Calculated properties

Calculations on a neutral Be atom on Al's site in pristine AlN(11-20) (1.07 nm² cell) with r2SCAN+rVV10 (remark: includes a rearrangement of the surface) yield a change in the cell's outward dipole (with Be in the top atomic layer, from the slab with Be in the fifth atomic layer) of 0.00 e Å, a change in the cell's outward dipole (with Be in the second atomic layer, from the slab with Be in the fifth atomic layer) of 0.14 e Å, a change in the cell's outward dipole (with Be in the third atomic layer, from the slab with Be in the fifth atomic layer) of 0.15 e Å and a change in the cell's outward dipole (with Be in the fourth atomic layer, from the slab with Be in the fifth atomic layer) of 0.14 e Å.
With r2SCAN+rVV10, we obtain for the reaction O-H* + O-AlMe2* → (O)2AlMe* + CH4 (later ligand exchange; following O-H* + AlMe3 → O-AlMe2* + CH4; the grafted Al is bonded to one O and one OH of the surface) on hydroxylated monoclinic HfO2(-111) surface bearing 2.3 terminal OH and 2.3 bridging OH per nm² (1.31 nm² cell) (remark: charges from the smooth valence density) a Bader partial charge q of the H reaction center in the transition state of 0.42 e, a Bader partial charge q of the O reaction center in the transition state of -1.39 e, a Bader partial charge q of the Al reaction center in the transition state of 2.39 e and a Bader partial charge q of the C reaction center in the transition state of -0.62 e.
With PBEsol on HSE06 geometries, we obtain for the Mg_Ga–Zn_Ga center in gallium nitride (charge -1, spin 1/2, about C1 symmetry) a spin population summed over all Ga atoms of 0.01 electrons, a spin population summed over all Mg atoms of 0.01 electrons, a spin population summed over all N atoms of 0.94 electrons and a spin population summed over all Zn atoms of 0.05 electrons.
With HSE06 ΔSCF on r2SCAN+rVV10 geometries, we obtain for a C atom (bonded to 3 H and C; 4.3 Å above the adsorbate-free surface's top heavy atom; one of 2 alike) of intact adsorbed SiH3(NiPr2) on clean β-Si3N4(0001) surface (coverage 0.67 per nm²) (remark: its lab check passed, but had no case like this; the surface is metastable, as it has a lower form; at best metastable, as a reacted form is lower) an EB(C 1s) (adsorbate-free surface E_vac = 0, calibrated to one experimental line) of 291.21 eV.
With PBEsol ΔSCF on r2SCAN+rVV10 geometries, we obtain for a surface O atom (bonded to Ga, and to Zr of the adsorbate; 0.1 Å above the adsorbate-free surface's top heavy atom) beside the adsorbed product of the step O-H* + O-Zr(NEtMe)3* → (O)2Zr(NEtMe)2* + HNEtMe (earlier: Zr(NEtMe)4 binds at O-H and loses NEtMe as HNEtMe) on amorphous InGaZnO4 with 6.9 OH groups/nm² (coverage 0.86 per nm²) (remark: its lab check passed, but had no case like this; one small patch, and a learned potential made the glass; the surface is metastable, as it has a lower form; the product may have lower forms) an EB(O 1s) (adsorbate-free surface E_vac = 0, calibrated to one experimental line) of 535.11 eV and a XPS chemical shift of O 1s from the substrate component of 0.46 eV.
With HSE06-D3(BJ)//r2SCAN+rVV10, we obtain for the reaction O-SiH(NMe2)2* + MeOH → O-SiH(NMe2)(OMe)* + HNMe2 (co-reactant's ligand exchange; following O-H* + SiH(NMe2)3 → O-SiH(NMe2)2* + HNMe2; the grafted Si is bonded to one O of the surface) on α-cristobalite SiO2(101) surface with 4.9 single silanol groups/nm² (1.63 nm² cell) (remark: not checked against measurements) a reactant Ead (negative for exothermic adsorption) of -0.78 eV, an E(separated products) − E(separated reactants) of -0.38 eV, a final-state energy with the by-product desorbed, referenced to the isolated reactants (best site found) of -0.58 eV, a ΔE_rxn from separated reactants to products still adsorbed on the surface of -0.80 eV and a volatile by-product desorption energy of 0.42 eV.
With ωB97X-D3(BJ), we obtain for gaseous CoCp(vtms)⁺ (quartet, cation of: (cyclopentadienyl)(vinyltrimethylsilane)cobalt) (remark: a ground state's spin is unsure) a ZPE correction of 6.551 eV.
With HSE06 + one-dimensional multiphonon theory, we obtain for the V_C defect in zinc blende silicon carbide (net spin 0 μB at charge +2 and 1 μB at charge +1) (remark: such values missed their lab check badly, and real capture can be far faster) a direct multiphonon hole capture cross-section at 300 K, charge state +1 of 8.1e-22 cm², a direct multiphonon hole capture cross-section at 150 K, charge state +1 of 3.5e-23 cm², a direct multiphonon hole capture cross-section at 450 K, charge state +1 of 8.2e-21 cm², a hole trapping coefficient at 300 K via direct multiphonon emission, trap charge state +1 prior to capture of 7.2e-15 cm³/s and an activation energy of the hole capture cross section near 300 K for charge state +1 of 0.14 eV.
Calculations on the reaction Si-CH3 + H2S → Si-SH + CH4 of one molecule with one Si-CH3 bond in organosilica glass (SiCOH) with Si:CH3 = 3:1 (model composition Si30C10O55H30) (mean over 3 typical bonds) with r2SCAN+rVV10 (remark: this method missed its lab check on reaction energies; the glass is a bond-switching model) yield an energy change on reaction (starting from the free gas and the empty glass, by-product lost to the gas phase, negative if energetically favoured) of -0.62 eV.
Calculations on thermal atomic layer deposition of MoSi2 from MoO2Br2 followed by SiH4 on the Mo/Si-terminated (110) surface of tetragonal MoSi2 (doses: 10 Pa for 2 s then 100 Pa for 10 s, with 5 s purges) with a mean-field microkinetic model on r2SCAN+rVV10//rev-vdW-DF2 (worse than guessing on published processes) (remark: this model missed its lab check; some by-products' volatility is assumed; no growth of MoSi2, with solid SiO2 favoured; that may be false, as this functional puts deposition too far uphill; not yet steady) yield a net Mo growth per cycle at 200 °C of 0.015 atoms/nm² and a net Si growth per cycle at 200 °C of 0.030 atoms/nm².
Calculations on transition state 2 for aqueous-phase rupture of the Al–Sb bond by H₂O in an AlCl2(H2O)-SbH2 cluster representing AlSb (3 further explicit waters, in pure water, hydrolysis; at this point: H transfer) with ωB97M-V/SMD//B3LYP-D4 yield an IAO net charge q(Al) of the central atom of 1.21 e and an IAO charge on the leaving Sb of -0.14 e.
With r2SCAN+rVV10//rev-vdW-DF2, we obtain for SiCl4 on the Co/Si-terminated CoSi(100) surface at an initial Si adatom coverage of 13.7 nm⁻² (1.17 nm² cell) (remark: the same calculation in rev-vdW-DF2 missed its lab check on clean surfaces; the slab's lower magnetic state isn't used; it binds differently on the clean surface) an adsorption energy relative to that on the clean surface (positive = destabilized) of 0.29 eV.
Calculations on the Cu_Ga defect in gallium phosphide (net spin 2 μB at charge 0 and 1 μB at charge -1) with DD-r2SCAN + one-dimensional multiphonon theory with HSE06 coupling (remark: from an extrapolated curve; other routes probably dominate; such values missed their lab check badly, and real capture can be far faster) yield a direct multiphonon hole capture cross-section at 300 K, charge state -1 of 3.6e-16 cm².
Calculations on the Pd_i defect in B20 ruthenium monosilicide with DD-RSH-CAM (remark: a lower state may be missing; a charge may not be stable; a further charge may be stable; this method missed its lab check) yield a lowest stable defect charge state of -1 e.
With r2SCAN+rVV10, we obtain for the band of the twist of BH2 bonded to two Ge (mixed with the wag of H bonded to B and Ge; one mode per cell) at the reacting site after the step B2H6(g) → BH3* + BH3(g) (at the two atoms of one dimer (bare Ge and bare Ge)) on Ge(001)-2×1 with adsorbed H on all spectator sites (2.6 nm² cell) (remark: not checked against measurements; the product may have lower forms) an out-of-plane IR intensity per cell of 0.0 km/mol.
Calculations on gaseous Ga(OAc)3 (name: tris(acetato)gallium) with G0W0@ωB97X-D3(BJ)//ωB97X-D3(BJ) (remark: not checked against measurements) yield a negative of the energy of occupied level 8 relative to vacuum, counted from the highest, degenerate levels grouped of 14.7 eV, a negative of the energy of occupied level 9 relative to vacuum, counted from the highest, degenerate levels grouped of 14.8 eV, a negative of the energy of occupied level 10 relative to vacuum, counted from the highest, degenerate levels grouped of 16.1 eV, a negative of the energy of occupied level 11 relative to vacuum, counted from the highest, degenerate levels grouped of 16.2 eV, a negative of the energy of occupied level 12 relative to vacuum, counted from the highest, degenerate levels grouped of 16.3 eV and a negative of the energy of occupied level 13 relative to vacuum, counted from the highest, degenerate levels grouped of 16.7 eV.
With DD-r2SCAN, we obtain for interstitial C in monoclinic ZrO2 in P21/c (net spin 0 μB at charge 0 and 1 μB at charge -1, in a metastable form at charge 0) (remark: one charge is never the lowest (negative U)) a trap level Et − Ev (0/-1) of 4.01 eV and a trap depth Ec − Et (0/-1) of 2.00 eV.
With r2SCAN+rVV10, we obtain for a 6-atom Co cluster on bare monoclinic WO3(001) (lowest form found, unreacted with the surface) (remark: this method missed its lab check; may include a change of the surface itself; an atom lies within the surface; includes the cost of raising sunken adatoms to the surface) an Eb = [n E_adatom/slab − E_cluster/slab − (n − 1) E_slab]/n of -0.65 eV and a single-atom removal energy, referenced to an isolated adatom on the surface of -0.87 eV.
Calculations on a lattice W atom given an initial recoil energy in tungsten disulfide (2H polytype, bonded to 6 S, 150-atom cell at 0 K, at r2SCAN+rVV10's lattice, kicked along [-1 0.52 0.48 0.11], 36° from pointing at a bonded neighbour, on a line that passes 0.9 Å from the W atom 3.0 Å ahead, one trajectory after a recoil of 35.7 eV) with r²SCAN (remark: not checked against measurements) yield a maximum potential energy along the trajectory relative to the perfect crystal of 26.64 eV.
Calculations on an intermediate in the gas-phase exchange of ligands between RhHCl2 and BH3 to give RhH2Cl and BH2Cl (triplet, with both the old and the new bonds, off the path) with ωB97X-D3(BJ) yield an entropy relative to the separated reactants at 298 K and 1 bar of -145.8 J/(mol K), a rhodium–boron interatomic distance for the additional bond joining the reactants of 2.12 Å, an order of the additional rhodium-boron bond between the two reacting species from Mayer analysis of 0.45, a rhodium–hydrogen interatomic distance for the additional bond joining the reactants of 1.99 Å, an order of the additional rhodium-hydrogen bond between the two reacting species from Mayer analysis of 0.22 and a sum of Hirshfeld atomic charges Σq over the fragment from reactant 1 of 0.11 e.
Calculations on an In atom (bonded to 4 O at 2.02 to 2.08 Å) in amorphous In-Ga oxide (In:Ga = 1:5) (defect-free, quenched sample 8) with HSE06 on r2SCAN geometries (remark: such values missed their lab check, which had only other elements; a learned potential made the glass) yield a ¹¹⁵In quadrupolar coupling constant C_Q of 241 MHz.
Calculations on the band of the C-H stretch of CH3 bonded to N (the higher in wavenumber of 2 such; 2 modes per cell) at the reacting site after the step SiMe3(NMe2) → SiMe3* + NMe2* on Mo(110) with no preadsorbed species (1.1 nm² cell) with PBEsol (remark: the product may have lower forms) yield an average bond length for the stretching mode of 1.112 Å.
With r2SCAN on r2SCAN+rVV10 geometries, we obtain for intact adsorbed SF4 on clean α-Al2O3(0001) surface (coverage 0.73 per nm²) (remark: partly dissociated, with a bond stretched by over 18%; at best metastable, as a reacted form is lower) an adsorbate-induced vacuum level shift relative to the adsorbate-free surface of 0.04 eV.
Calculations on the ligand-exchange reaction (cod)Ru(CH2CHCH2)2 + BH3 → (cod)RuH(CH2CHCH2) + BH2CH2CHCH2 in the gas phase (cod: 1,5-cyclooctadiene) with ωB97M-V//ωB97X-D3(BJ) yield a κ_Eckart (highest TS, 100 °C) of 1, a κ_Eckart (highest TS, 200 °C) of 1, a κ_Eckart (highest TS, 300 °C) of 1 and a κ_Eckart (highest TS, 400 °C) of 1.
With r2SCAN with HSE06 band edges, we obtain for the K_Ga defect in ordered Ga0.75Al0.25P in P-43m (an ordered alloy) (remark: such peaks were too low in GaN) a luminescence band maximum for radiative capture of a hole by the defect with charge -2 of 1.09 eV.
Calculations on the aqueous cleavage of the Ga-O bond of Ga(OH)2(H2O)-OZn(OH)(H2O)2 (a cluster model of an oxide of In, Ga, Zn or Sn, such as IGZO or ITO) by HF2⁻ (3 further explicit waters, etchant at 1 mol/L, a path on which the metal first binds the new group) with LC-ωPBE-D3(BJ)/SMD//B3LYP-D4 (remark: this method missed its lab check; includes the metal's uptake of water; the metal may hold too few waters; forms with a further bridge, which can be much lower, were left out) yield a Gibbs free energy of the product complex relative to the separated reactants at 25 °C of -3.7 kJ mol⁻¹.
Calculations on S on Si's site in diamond cubic Si in Fd-3m (charge +2, Td symmetry, atom: the defect's S, with 4 Si as neighbours) with r²SCAN yield a largest principal self-force constant with all other atoms frozen of 6.67 eV/Å², a second-largest eigenvalue of the single-atom Hessian (all other atoms frozen) of 6.67 eV/Å² and a minimum principal value of the onsite force-constant tensor Φii (all other atoms clamped) of 6.60 eV/Å².
Calculations on the surface reaction of adsorbed Al(C2H5)3I with adsorbed Cu, giving adsorbed Al(C2H5)2I and Cu(C2H5), on the mixed Al/Cu-terminated (101) face of θ-CuAl2 with harmonic transition-state theory on RPBE//rev-vdW-DF2 (remark: a lower path, on which other bonds change too, may exist; only an estimate, as no saddle converged) yield a log10 k_fwd (s⁻¹ per site, unit coverages) at 200 °C of 5.5, a log10 k_fwd (s⁻¹ per site, unit coverages) at 300 °C of 6.7 and a log10 k_fwd (s⁻¹ per site, unit coverages) at 400 °C of 7.6.
Calculations on a Si dangling bond with three N back-bonds plus an added F atom near the interface between Si3N4 and the polar faces of GaN (1.0 Å into the amorphous Si3N4 from interface 2, the N face, (000-1), of GaN against Si3N4) with TASK (remark: one site in one model; shallow levels aren't counted; a lower structure may be missing; the carrier is trapped on other atoms nearby) yield a lowest-energy charge state with the Fermi level at the GaN valence band edge of 1 e and a q(EF = E_CBM), GaN of 0.00 e.
With CCSD(T) with measured sublimation enthalpies and rev-vdW-DF2's formation energy of the solid, we obtain for the reaction NiCp(NO)(g) + 2 SiH3CH3(g) → NiSi2(s) + 3/4 CpH(g) + 5/8 C2H2(g) + HCN(g) + CO(g) + 41/8 H2(g) a ΔH_rxn(298 K) of 0.78 eV.
With r²SCAN, we obtain for the 17 O atoms (those within 4 Å of the defect) at an O vacancy with one H 3.7 Å away (charge -1; as H on metal; the missing O was bonded to 2 In and 1 Ga; the metals nearest to the vacant site are In at 2.0 Å, In at 2.0 Å, In at 3.4 Å, In at 3.4 Å and In at 3.5 Å) in amorphous In-Ga oxide (In:Ga = 3:1) (remark: not checked against measurements; a learned potential made the glass; metals trap two of the electrons, and in HSE06 such forms are almost never as stable as charge +1; without the cell's charged background, about 0.2 eV higher per unit of positive charge) a site-averaged initial-state O 1s CLBE shift relative to the same sites without the defect of -0.22 eV.
With rev-vdW-DF2, we obtain for the band of the symmetric Ru-O stretch of O bonded to three Ru (the lower in wavenumber of 2 such; one mode per cell) at the reacting site after the step RuO4 → RuO3* + O* on Ru(0001) with no preadsorbed species (1.0 nm² cell) (remark: not checked against measurements; the product may have lower forms) an out-of-plane IR intensity per cell of 1.5 km/mol.